Computed values

* amorphous InGaZnO4, mean spectrum of 8 random O atoms, defect-free, quenched sample 1, 1 eV broadening, energy scale calibrated to ZnO's measured peak: LAK with a full core hole on r²SCAN geometries (remark: not checked against measurements; a learned potential made the glass) peak cross-section of the O K-edge absorption (the only peak) 0.92 Mb
* amorphous multicomponent oxide with In, Ga and Zn cations in a mole ratio of 1:3:2, O atom (of a hydroxyl; neighbours Ga at 1.86 Å (which has 4 O), In at 2.13 Å (5 O); H at 0.973 Å; 0.97 Å from the defect) at interstitial H (charge +1; as a hydroxyl; nearest metals Ga at 2.3 Å, Zn at 2.7 Å, In at 2.7 Å, Ga at 2.9 Å and In at 2.9 Å), spectrum broadened by 1 eV, photon energies calibrated using the experimental ZnO peak: LAK with a full core hole on r²SCAN geometries (remark: not checked against measurements; a learned potential made the glass) peak cross-section of the O K-edge absorption (the only peak) 1.95 Mb
* amorphous multicomponent oxide with In, Ga and Zn cations in a mole ratio of 1:2:1, O atom (neighbours Ga at 1.84 Å (which has 4 O), Ga at 1.86 Å (4 O), Zn at 1.89 Å (4 O); 2.48 Å from the defect) at an O vacancy (charge +2; the missing O was bonded to 3 Ga; nearest metals Ga at 2.5 Å, Ga at 2.7 Å, Ga at 3.3 Å, Zn at 3.3 Å and Zn at 3.4 Å), spectrum broadened by 1 eV, photon energies calibrated using the experimental ZnO peak: LAK with a full core hole on r²SCAN geometries (remark: not checked against measurements; a learned potential made the glass; includes a lasting rearrangement of the glass) peak cross-section of the O K-edge absorption (1st of 3 peaks) 1.16 Mb, peak cross-section of the O K-edge absorption (2nd of 3 peaks) 0.72 Mb, peak cross-section of the O K-edge absorption (3rd of 3 peaks) 0.41 Mb
* amorphous In-Ga-O with In:Ga = 3:1, O atom (neighbours In at 1.99 Å (which has 4 O), In at 2.05 Å (5 O), In at 2.13 Å (6 O); 2.01 Å from the defect) at an O vacancy (charge +2; the missing O was bonded to 3 In; nearest metals In at 2.2 Å, In at 2.3 Å, In at 2.3 Å, In at 3.6 Å and In at 3.6 Å), spectrum broadened by 1 eV, photon energies calibrated using the experimental ZnO peak: r²SCAN with half a core hole (remark: not checked against measurements; a learned potential made the glass) peak cross-section of the O K-edge absorption (1st of 3 peaks) 1.15 Mb, peak cross-section of the O K-edge absorption (2nd of 3 peaks) 0.68 Mb, peak cross-section of the O K-edge absorption (3rd of 3 peaks) 0.57 Mb
* amorphous In-Ga-Zn oxide (In:Ga:Zn = 2:1:1), O atom (neighbours Ga at 1.85 Å (which has 4 O), Zn at 1.87 Å (3 O), Zn at 2.00 Å (5 O)), defect-free, quenched sample 2, 1 eV broadening, energy scale calibrated to ZnO's measured peak: r²SCAN with half a core hole (remark: not checked against measurements; a learned potential made the glass) peak cross-section of the O K-edge absorption (1st of 4 peaks) 0.78 Mb, peak cross-section of the O K-edge absorption (2nd of 4 peaks) 0.97 Mb, peak cross-section of the O K-edge absorption (3rd of 4 peaks) 1.01 Mb, peak cross-section of the O K-edge absorption (4th of 4 peaks) 0.78 Mb
* amorphous In-Ga-Zn oxide (In:Ga:Zn = 2:1:2), O atom (neighbours Zn at 1.95 Å (which has 4 O), In at 2.09 Å (6 O), In at 2.20 Å (6 O)), defect-free, quenched sample 3, 1 eV broadening, energy scale calibrated to ZnO's measured peak: r²SCAN with a full core hole (remark: not checked against measurements; a learned potential made the glass) peak cross-section of the O K-edge absorption (1st of 4 peaks) 0.96 Mb, peak cross-section of the O K-edge absorption (2nd of 4 peaks) 0.77 Mb, peak cross-section of the O K-edge absorption (3rd of 4 peaks) 0.58 Mb, peak cross-section of the O K-edge absorption (4th of 4 peaks) 0.65 Mb
* amorphous multicomponent oxide with In, Ga and Zn cations in a mole ratio of 1:3:6, O atom (neighbours Zn at 1.93 Å (which has 4 O), Zn at 1.99 Å (4 O), Ga at 2.06 Å (5 O), In at 2.12 Å (6 O)), sample 4, generated by quenching, no defect introduced, smeared by 1 eV, energy axis anchored to the peak position measured for ZnO: r²SCAN with a full core hole (remark: not checked against measurements; a learned potential made the glass) peak cross-section of the O K-edge absorption (1st of 2 peaks) 1.00 Mb, peak cross-section of the O K-edge absorption (2nd of 2 peaks) 0.91 Mb
* amorphous multicomponent oxide with In, Ga and Zn cations in a mole ratio of 3:1:1, O atom (neighbours Ga at 1.95 Å (which has 4 O), In at 2.15 Å (5 O), In at 2.18 Å (5 O), In at 2.25 Å (6 O)), sample 4, generated by quenching, no defect introduced, smeared by 1 eV, energy axis anchored to the peak position measured for ZnO: r²SCAN with a full core hole (remark: not checked against measurements; a learned potential made the glass) peak cross-section of the O K-edge absorption (1st of 3 peaks) 1.27 Mb, peak cross-section of the O K-edge absorption (2nd of 3 peaks) 0.69 Mb, peak cross-section of the O K-edge absorption (3rd of 3 peaks) 0.69 Mb
* amorphous multicomponent oxide with In, Ga and Zn cations in a mole ratio of 5:1:3, O atom (neighbours In at 2.05 Å (which has 5 O), In at 2.10 Å (6 O), In at 2.12 Å (6 O)), sample 3, generated by quenching, no defect introduced, smeared by 1 eV, energy axis anchored to the peak position measured for ZnO: r²SCAN with a full core hole (remark: not checked against measurements; a learned potential made the glass) peak cross-section of the O K-edge absorption (1st of 3 peaks) 0.93 Mb, peak cross-section of the O K-edge absorption (2nd of 3 peaks) 0.80 Mb, peak cross-section of the O K-edge absorption (3rd of 3 peaks) 0.68 Mb
* amorphous multicomponent oxide with In, Ga and Zn cations in a mole ratio of 1:1:4, O atom (neighbours Ga at 1.82 Å (which has 4 O), Zn at 1.89 Å (4 O), Zn at 1.94 Å (4 O)), sample 4, generated by quenching, no defect introduced, smeared by 1 eV, energy axis anchored to the peak position measured for ZnO: r²SCAN with half a core hole (remark: not checked against measurements; a learned potential made the glass) peak cross-section of the O K-edge absorption (1st of 2 peaks) 1.30 Mb, peak cross-section of the O K-edge absorption (2nd of 2 peaks) 0.93 Mb
* amorphous In-Ga-Zn oxide (In:Ga:Zn = 4:2:3), O atom (neighbours In at 2.07 Å (which has 5 O), In at 2.13 Å (5 O), In at 2.16 Å (6 O)), defect-free, quenched sample 3, rearranged to a lower form, 1 eV broadening, energy scale calibrated to ZnO's measured peak: LAK with a full core hole on r²SCAN geometries (remark: not checked against measurements; a learned potential made the glass) peak cross-section of the O K-edge absorption (1st of 3 peaks) 1.18 Mb, peak cross-section of the O K-edge absorption (2nd of 3 peaks) 0.55 Mb, peak cross-section of the O K-edge absorption (3rd of 3 peaks) 0.41 Mb
* In2O3 (amorphous), O atom (neighbours In at 2.04 Å (which has 5 O), In at 2.06 Å (6 O), In at 2.09 Å (5 O)), sample 2, generated by quenching, no defect introduced, smeared by 1 eV, energy axis anchored to the peak position measured for ZnO: r²SCAN with a full core hole (remark: not checked against measurements; a learned potential made the glass) peak cross-section of the O K-edge absorption (1st of 2 peaks) 0.99 Mb, peak cross-section of the O K-edge absorption (2nd of 2 peaks) 0.90 Mb
* Ga2O3 (amorphous), O atom (neighbours Ga at 1.88 Å (which has 4 O), Ga at 1.88 Å (4 O), Ga at 1.96 Å (5 O)), sample 2, generated by quenching, no defect introduced, smeared by 1 eV, energy axis anchored to the peak position measured for ZnO: LAK with a full core hole on r²SCAN geometries (remark: not checked against measurements; a learned potential made the glass) peak cross-section of the O K-edge absorption (1st of 2 peaks) 1.31 Mb, peak cross-section of the O K-edge absorption (2nd of 2 peaks) 1.04 Mb
* amorphous multicomponent oxide with In, Ga and Zn cations in a mole ratio of 5:1:6, O atom (neighbours Zn at 2.00 Å (which has 4 O), In at 2.10 Å (5 O), In at 2.11 Å (6 O), Zn at 2.13 Å (4 O); 2.59 Å from the defect) at an O vacancy (charge 0; the missing O was bonded to 2 In and 2 Zn; nearest metals In at 1.4 Å, Zn at 2.2 Å, Zn at 2.6 Å, Zn at 2.6 Å and In at 2.7 Å), spectrum broadened by 1 eV, photon energies calibrated using the experimental ZnO peak: r²SCAN with half a core hole (remark: not checked against measurements; a learned potential made the glass) peak cross-section of the O K-edge absorption (1st of 3 peaks) 1.14 Mb, peak cross-section of the O K-edge absorption (2nd of 3 peaks) 0.84 Mb, peak cross-section of the O K-edge absorption (3rd of 3 peaks) 0.56 Mb
* amorphous In-Ga oxide (In:Ga = 1:1), O atom (neighbours Ga at 1.86 Å (which has 5 O), In at 2.10 Å (5 O), In at 2.17 Å (6 O), Ga at 2.31 Å (5 O)), defect-free, quenched sample 2, 1 eV broadening, energy scale calibrated to ZnO's measured peak: r²SCAN with a full core hole (remark: not checked against measurements; a learned potential made the glass) peak cross-section of the O K-edge absorption (1st of 3 peaks) 0.81 Mb, peak cross-section of the O K-edge absorption (2nd of 3 peaks) 0.81 Mb, peak cross-section of the O K-edge absorption (3rd of 3 peaks) 1.05 Mb
* amorphous multicomponent oxide with In, Ga and Zn cations in a mole ratio of 3:1:2, O atom (neighbours Ga at 1.84 Å (which has 4 O), Zn at 1.94 Å (5 O), In at 2.33 Å (5 O), In at 2.36 Å (6 O)), sample 2, generated by quenching, no defect introduced, smeared by 1 eV, energy axis anchored to the peak position measured for ZnO: r²SCAN with a full core hole (remark: not checked against measurements; a learned potential made the glass) peak cross-section of the O K-edge absorption (1st of 4 peaks) 0.92 Mb, peak cross-section of the O K-edge absorption (2nd of 4 peaks) 0.96 Mb, peak cross-section of the O K-edge absorption (3rd of 4 peaks) 0.91 Mb, peak cross-section of the O K-edge absorption (4th of 4 peaks) 0.38 Mb
* amorphous multicomponent oxide with In, Ga and Zn cations in a mole ratio of 4:1:1, O atom (neighbours Ga at 1.80 Å (which has 4 O), Zn at 1.97 Å (4 O), In at 2.13 Å (6 O)), sample 1, generated by quenching, no defect introduced, smeared by 1 eV, energy axis anchored to the peak position measured for ZnO: LAK with a full core hole on r²SCAN geometries (remark: not checked against measurements; a learned potential made the glass) peak cross-section of the O K-edge absorption (1st of 2 peaks) 1.08 Mb, peak cross-section of the O K-edge absorption (2nd of 2 peaks) 0.80 Mb
* amorphous multicomponent oxide with In, Ga and Zn cations in a mole ratio of 2:2:1, O atom (of a hydroxyl; neighbours Ga at 1.86 Å (which has 4 O), In at 2.31 Å (6 O), Zn at 2.39 Å (5 O); H at 0.973 Å; 0.97 Å from the defect) at interstitial H (charge +1; as a hydroxyl; nearest metals Ga at 2.4 Å, In at 2.5 Å, Zn at 2.8 Å, Ga at 2.9 Å and In at 3.4 Å), spectrum broadened by 1 eV, photon energies calibrated using the experimental ZnO peak: LAK with a full core hole on r²SCAN geometries (remark: not checked against measurements; a learned potential made the glass) peak cross-section of the O K-edge absorption (1st of 3 peaks) 1.32 Mb, peak cross-section of the O K-edge absorption (2nd of 3 peaks) 0.83 Mb, peak cross-section of the O K-edge absorption (3rd of 3 peaks) 0.89 Mb